Computed values

Q: What does DFT (r2SCAN) give for CRu3Zr (space group Pm-3m)?
A: The plasma energy ħω_p (r2SCAN) is 4.18 eV, the ρ(300 K) for 8 nm × 8 nm wire from r2SCAN is 36.9 uOhm cm, the phonon-limited resistivity at 77 K from the Ziman formula (r2SCAN) is 1.35 uOhm cm, the τ_Drude (300 K, r2SCAN) is 24.2 fs, the temperature coefficient of resistivity (TCR) due to electron-phonon scattering at 300 K, calculated with r2SCAN is 0.380 % per K and the resistivity anisotropy ρ_max/ρ_min (r2SCAN) is 1.00.

Q: What does DFT (r2SCAN) give for the (21-30) surface of GaO3Si (space group P-31m)?
A: The surface energy γ is 0.93 J/m^2.

Task: estimate the DFT (r2SCAN) result for Zn3Zr2O7 (space group Cmc21).
Answer: density 5.93 g/cm^3, E_hull (compound itself excluded from the hull) 116 meV atom⁻¹ and cohesion energy 5.55 eV/atom

Q: What does DFT (r2SCAN) give for the (111) surface of coesite (SiO2) (space group C2/c)?
A: The surface energy γ is 1.94 J/m^2.
Experimentally, SiO2 (amorphous) has a mean surface energy of 0.259 J/m² (296 K, surface in air, HF solution calorimetry).

Task: estimate the vdW-DF-cx result for Ca7Tl3O2 (space group Cmmm).
Answer: density 5.59 g/cm^3, E_hull (compound itself excluded from the hull) 8 meV atom⁻¹ and electronic density of states at the Fermi level N(EF) 0.36 per eV per atom

Q: What does phonons alone in r²SCAN, at 300 K give for dinickel boride (space group I4/mcm)?
A: The conduction-electron mean free path at 300 K calculated with r2SCAN plus any correction for spin-orbit interaction is 10.8 nm and the phonon-limited electrical resistivity at 300 K is 8.13 uOhm cm.
Experimentally, it has a resistivity of 14 μΩ cm (298 K).

Q: What does DFT (r2SCAN) give for AcNaS2 (space group R-3m)?
A: The magnetic moment per atom is 0.00 μ_B/atom.

Q: What does hybrid DFT (HSE06) give for HgInPSe (space group R3m)?
A: The calculated Eg^dir is 0.60 eV.